First-principles data

Q: What does PBEsol give for neutral Pt_{Ni} (site 2 of 2) in PtNi6Ge [P-6m2, hexagonal] (24-site supercell, all Δμ = 0 relative to the elemental phases)?
A: The energy of formation is 0.19 eV.

Task: estimate the r2SCAN result for RbGdO2 [R-3m, rhombohedral].
Answer: magnetic moment 1.75 Bohr magnetons per atom

Task: estimate the r2SCAN result for Cd4SSe2Te [I-42m].
Answer: conduction-band effective mass 0.10 m₀

Q: What does r2SCAN give for ScRu2CoGa4 [R-3m, rhombohedral]?
A: The ΔHf is -0.38 eV atom⁻¹.

Task: estimate the r2SCAN+SOC result for the (100) surface of Fr2PtH2 [I4/mmm] (6.6 Å film) (remark: doubtful: it includes the strain energy of another functional's geometry).
Answer: surface energy per unit area 0.55 J m-2

Task: estimate the PBEsol result for Ga_{Zn} (3-fold site) in Sr2PdZn5 [P2_1/m, monoclinic] (1/20 substitution).
Answer: substitution energy E_sub -0.40 eV

Q: What does PBEsol give for Au_{Mg} in MgYAl4 [P-3m1, trigonal] (1/6 substitution)?
A: The mean density of states in a window of roughly ±0.4 eV centred on EF is 0.445 states/eV per atom.

Q: What does HSEsol+SOC give for Ge2STe(1 0 0) [P2_1/m, monoclinic] (17.3-Å-thick slab) (remark: doubtful: the cells may differ in a second way, such as a distortion that only some of them made, so their differences needn't come from the stated change)?
A: The calculated Eg^dir is 1.246 eV.

Task: estimate the PET-OMAD-S (machine-learned potential) result for GaSiO3 [P-31m, trigonal].
Answer: V/N 11.5 Å3/atom

Task: estimate the GAM result for the (10-11) surface of Au6Zn8Ga [R-3] (11.9 Å film) (remark: doubtful: the cells may differ in a second way, such as a distortion that only some of them made, so their differences needn't come from the stated change).
Answer: mean density of states in a window of roughly ±0.2 eV centred on EF 0.291 states/eV per atom

Task: estimate the r2SCAN result for a neutral Mn-on-Hf antisite in Hf2Mn3Fe [R-3m] (24-atom cell) (remark: doubtful: the average over energy may be far from the value at the Fermi level itself, and can even change the other way).
Answer: mean density of states in a window of roughly ±0.4 eV centred on EF 0.883 states/eV per atom

Q: What does HSEsol give for a nanosheet of PtSe2 [R-3m, rhombohedral] (3L)?
A: The calculated Eg^dir is 1.618 eV.

Task: estimate the r2SCAN+SOC result for Ir_{Co} (site 2 of 3) in Ti2Co3Ni4Al5 [P4mm, tetragonal] (8.33% Ir doping).
Answer: mean density of states in a window of roughly ±0.4 eV centred on EF 0.647 states/eV per atom

Q: What does HSE06 give for Zr_{Sc} in Sc3Pt3CuGe2 [P31m, trigonal] (1/9 substitution)?
A: The mean density of states in a window of roughly ±0.4 eV centred on EF is 0.392 states/eV per atom.

Task: estimate the PET-OMat-S (machine-learned potential) result for the (110) surface of MnSn4Te5 [I4] (20.7 Å film) (remark: not the ground state).
Answer: surface energy per unit area 0.18 J m-2

Q: What does r2SCAN-L give for SrPtAgGa2(1 0 0) [P4/nmm, tetragonal] (4.4-Å-thick slab)?
A: The calculated VBM–CBM gap is 0.00 eV.